First-principles data

With PET-MAD-S 1.6 (machine-learned potential), we obtain for InBNSb [Cm] a volume per atom of 20 Å³ per atom.